{"formula": "planar-constrained hexagonal h-AlN with 16.7% of the cations replaced by Mg and 16.7% by Hf", "case": "in-plane cell vectors of the wurtzite phase's (0001) plane scaled by -2% biaxial strain, one special quasi-random Al32Mg8Hf8N48 cell", "xc": "DFT (LDA)", "remark": "not checked against measurements", "energy relative to the wurtzite film [meV per formula unit]": 370.0}
{"formula": "planar-constrained hexagonal h-GaN with 16.7% of the cations replaced by Mg and 16.7% by Ti", "case": "in-plane cell vectors of the wurtzite phase's (0001) plane scaled by 0% biaxial strain, one special quasi-random Ga32Mg8Ti8N48 cell", "xc": "DFT-PBEsol", "remark": "not checked against measurements", "energy relative to the wurtzite film [meV per formula unit]": 351.6}